Simulation summary

Within HSE06 on r2SCAN+rVV10 geometries, a parallel bilayer of H-WTe2 on HfS2 in AbC AbA stacking (sites lettered from the bottom, anions in capitals, strained to a common lattice) (remark: not checked against measurements; rough, as the gap is nearly or fully closed) is found to have a VBM energy at K with the top-side vacuum level set to zero of -5.039 eV, a projected weight of the highest-energy valence band state on layer 1 from the bottom of 0.00 %, a projected weight of the highest-energy valence band state on layer 2 from the bottom of 100 %, an E_CBM at M w.r.t. the vacuum above the top surface of -4.912 eV, a CBM weight on layer 1 from the bottom of 99 % and a CBM weight on layer 2 from the bottom of 1 %.

Within G0W0@ωB97X-D3(BJ)//ωB97X-D3(BJ), gaseous Hf(OMe)4(OMe2) (name: (dimethyl ether)tetramethoxohafnium) (remark: not checked against measurements) is found to have an EB of occupied level 13 (numbered from the HOMO, degenerate levels grouped) of 15.2 eV, an EB of occupied level 14 (numbered from the HOMO, degenerate levels grouped) of 16.8 eV, an EB of occupied level 15 (numbered from the HOMO, degenerate levels grouped) of 17.0 eV, an EB of occupied level 16 (numbered from the HOMO, degenerate levels grouped) of 21.4 eV, an EB of occupied level 17 (numbered from the HOMO, degenerate levels grouped) of 21.8 eV and an EB of occupied level 18 (numbered from the HOMO, degenerate levels grouped) of 23.9 eV.

Within ωB97M-V/SMD//B3LYP-D4, the second TS in the aqueous Al-P bond-breaking reaction between HBr and the Al(OH)2(H2O)-PH2 cluster model of AlP (3 further explicit waters, etchant at 1 mol/L, its parts already together, a path on which the metal first binds the new group; at this point: Al-Br forms) is found to have a Wiberg bond index of the Al–P bond to the leaving group of 0.44, an intrinsic atomic orbital (IAO) charge on the Al center of 1.33 e, an IAO charge on the leaving P of 0.22 e and a bond order (Wiberg) of the nascent Al–Br bond of 0.23.

Within HSE06 hybrid DFT, a N vacancy defect complexed with C incorporated on the B sublattice (Vac_N–C_B) in c-boron nitride (charge +1, spin 1/2, about C3v symmetry, nucleus: B with 4 N at 1.56 Å, 3.7 Å from the atom with the most spin, mean of 3 alike) (remark: in a test radical the isotropic part was over 25% off the all-electron value) is found to have an a_iso(¹¹B) of 3.17 MHz and an axial part b of the boron-11 hyperfine tensor (where A∥ = a + 2b) of 0.61 MHz.

Within r2SCAN+rVV10, the etch step *InCl2 + HCl(g) → *InCl2-Cl + H (on 1 O) (HCl splitting its H-Cl bond; once the site has reacted with 2 HCl) on In2O3(111) (bixbyite, Ia-3, clean surface) (1.78 nm² surface cell) (remark: the reference surface relaxed to a lower form) is found to have a calculated HOMO–LUMO gap of the thin slab before the step, including surface states of 1.33 eV and a calculated thin-slab band gap including surface states at the transition state of 0.94 eV.

Within HSE06 hybrid DFT, vanadium incorporated on the Hf sublattice in monoclinic hafnium dioxide in P2_1/c (charge 0, spin 1/2, about C1 symmetry, nucleus: Hf with 7 O at 2.03 to 2.26 Å, 3.19 Å from the atom with the most spin) (remark: hardly checked against measurements for such a metal; the isotropic part lacks core polarization) is found to have a smallest-magnitude principal value of the ¹⁷⁷Hf hyperfine tensor of 8.13 MHz, an intermediate-magnitude principal value of the ¹⁷⁷Hf hyperfine tensor of 8.63 MHz and a principal component of A(¹⁷⁷Hf) with the largest absolute value of 9.60 MHz.

S incorporated on the Sb sublattice (S_Sb) in cubic ordered AlSb0.75As0.25 in P-43m (alloy with ordered site occupancies) was studied in HSE06 hybrid DFT (remark: this method missed its lab check), where its highest stable charge state equals 1 e and its lowest value of q among the stable charge states equals 0.00 e.

The ligand transfer F* + SiF2Cl2 → Cl* + SiF3Cl, which hands Cl to a top La atom (originally bonded to 9 F) on LaF3(0001) (1.33 nm² cell) was studied in HSE06-D3(BJ)//r2SCAN+rVV10 (remark: r2SCAN+rVV10 missed its lab check on barriers; a higher saddle may lie on the way; other bonds change too; the saddle covers only a later part of the step), where its transition state energy with respect to the separated reactants equals -0.53 eV.

F_i in a-Ga-Zn-O (Ga:Zn = 1:1) (site where it relaxes to a fluoride ion in the -1 charge state, d(F–Zn) = 2.01, 2.03, 2.43 Å, EF = EC, μ_F = ½E(F2)) was studied in r2SCAN meta-GGA (remark: a learned potential made the glass; not checked against measurements; one site in one model; includes a lasting rearrangement of the glass), where its energy required to form the defect in charge state -1 equals -4.16 eV.

The reaction Co(C5H5)(CO)* → Co(C5H5)* + CO* (further dissociation; following CoCp(CO)2 → Co(C5H5)(CO)* + CO*; the grafted Co is bonded to four W of the surface) on bare W(110) (1.13 nm² cell) was studied in transition-state theory on RPBE//r2SCAN+rVV10 (remark: not checked against measurements; its electronic state is in doubt), where its log10[k(100 °C)/s⁻¹] equals 7.3, its log10[k(200 °C)/s⁻¹] equals 8.6, its log10[k(300 °C)/s⁻¹] equals 9.4 and its log10[k(400 °C)/s⁻¹] equals 10.0.

Within PBEsol on r2SCAN geometries, dissolved Ge in RhAl in Pm-3m (rich limits set by the pure elements or spontaneous vacancies, ignoring other compounds) (remark: the same calculation in r2SCAN missed its lab check; this route is in doubt) is found to have an equilibrium Ea for Rh-vacancy-assisted diffusion from the ground-state site, Rh-rich of 9.28 eV, an activation energy for Al-vacancy-mediated diffusion at equilibrium under Rh-rich conditions, referenced to the most stable site of 1.91 eV, an activation energy for Rh-vacancy-mediated diffusion at equilibrium under Al-rich conditions, referenced to the most stable site of 3.47 eV and an equilibrium Ea for Al-vacancy-assisted diffusion from the ground-state site, Al-rich of 3.84 eV.

Mg_Ti in C49-TiSi2(021) (Si termination, site depth 1.0 Å) (a < c < b setting, Mg displaced off-site) was studied in rev-vdW-DF2 (remark: this method missed its lab check on pure metals; the real surface would probably be partly covered by its own adatoms), where its ΔE_sub (Mg from Mg(s), Ti to Ti(s)) equals 1.54 eV and its energy of the impurity at this site relative to the same kind of site 4.5 Å deep (negative means more stable here) equals -1.30 eV.